Simulation summary

We ran r2SCAN, against HSE06's band edges on an interstitial H atom in enargite-type copper thiophosphate and found that its depth of the defect's deepest level from the nearer band edge is 0.84 eV, its depth of the donor charge transition level from the CBM is 1.41 eV and its Hi acceptor level above the VBM is 0.84 eV.
When an interstitial H atom in Li3Mg2SbTe2 (space group P6_3mc) is calculated with r2SCAN, against HSE06's band edges, the depth of the defect's deepest level from the nearer band edge is 1.09 eV, the depth of the donor charge transition level from the CBM is 1.40 eV and the acceptor level above the VBM is 1.09 eV.
We ran r2SCAN+rVV10, against HSE06's band edges on an interstitial H atom in K2PdAs2 (space group Cmcm) and found that its depth of the defect's deepest level from the nearer band edge is 0.69 eV, its depth of the donor charge transition level from the CBM is 1.08 eV and its Hi acceptor level above the VBM is 0.85 eV.
We ran r2SCAN+rVV10, against HSE06's band edges on an interstitial H atom in α-arsenic triselenide and found that its depth of the defect's deepest level from the nearer band edge is 0.94 eV, its depth of the donor charge transition level from the CBM is 0.94 eV and its Hi acceptor level above the VBM is 1.06 eV.
We ran r2SCAN, against HSE06's band edges on substitutional Li on the Mg site in MgAlH5 (space group C222_1) and found that its depth of the defect's deepest level from the nearer band edge is 2.05 eV, its depth of the donor charge transition level from the CBM is 2.34 eV and its dopant acceptor ionisation energy from the valence-band edge is 2.05 eV.
We ran r2SCAN, against HSE06's band edges on interstitial H in Sr2RuH6 (space group Fm-3m) and found that its depth of the defect's deepest level from the nearer band edge is 0.90 eV, its donor level of interstitial hydrogen below the conduction-band minimum is 0.90 eV and its acceptor level above the VBM is 2.75 eV.
We ran r2SCAN+rVV10, against HSE06's band edges on an interstitial H atom in RbPrSe2 (space group R-3m) (remark: 4f levels left out) and found that its depth of the defect's deepest level from the nearer band edge is 1.03 eV, its depth of the donor charge transition level from the CBM is 1.03 eV and its Hi acceptor level above the VBM is 1.60 eV.
When an interstitial H atom in PbSnS3 (space group Pnma) is calculated with r2SCAN+rVV10, against HSE06's band edges, the depth of the defect's deepest level from the nearer band edge is 0.15 eV, the depth of the donor charge transition level from the CBM is 0.15 eV and the Hi acceptor level above the VBM is 1.60 eV.